Q: What does HSE06 give for InBNP (P3m1) (-2.4% biaxial strain in the (0001) plane, other dimensions held)?
A: The theoretical band gap is 0.7 eV.

Task: estimate the HSE06@PBE result for 2H-WTe2 (P63/mmc) (+2.4% biaxial strain in the (0001) plane, other dimensions held).
Answer: theoretical band gap 1.0 eV
In experiments on WTe2 (1T', 6-layer polytype), the band gap is 0.06 eV (quantum spin Hall monolayer on bilayer graphene/6H-SiC, scanning tunneling spectroscopy).

Q: What does HSE06@PBE give for a nanosheet of Ge2TeSe?
A: The theoretical band gap is 1.2 eV.

Q: What does HSE06@PBE give for MoSTe (R3m)?
A: The theoretical band gap is 0.7 eV.